Sc5Zr4TiCo5Ni5As10 [R3m] was studied in DFT (r2SCAN), where its formation energy equals -0.97 eV/atom.
Within DFT (r2SCAN), Si₂OS₃ [P4̄n2] is found to have a bulk modulus of 16 GPa.